compound  space group  case  theory  remark  result
ordered Ba1.5Ca0.5Si  Ibam, no. 72  point defect Fe_Ca  r2SCAN with HSE06 band edges  further charges may be stable  no. of unpaired e⁻ (charge +2) 4
Sr2MgWO6  I4/m  Mn on Mg's site  r2SCAN with HSE06 band edges  further charges may be stable  no. of unpaired e⁻ (charge +3) 2; no. of unpaired e⁻ (charge +2) 3; no. of unpaired e⁻ (charge +1) 4; no. of unpaired e⁻ (charge 0) 5
Ca3Ge2P4  P21/c  Se on P's site, site 4e at 0.0 0.56 0.75  r2SCAN with HSE06 band edges  -  no. of unpaired e⁻ (charge +1) 0.00; no. of unpaired e⁻ (charge 0) 1; no. of unpaired e⁻ (charge -1) 0.00
Y4Al2O9  P21/c, no. 14  point defect N_O, site 4e at 0.11 0.74 0.54  r2SCAN with HSE06 band edges  -  no. of unpaired e⁻ (charge +3) 0.00; no. of unpaired e⁻ (charge +2) 1; no. of unpaired e⁻ (charge +1) 0.00; no. of unpaired e⁻ (charge 0) 1; no. of unpaired e⁻ (charge -1) 0.00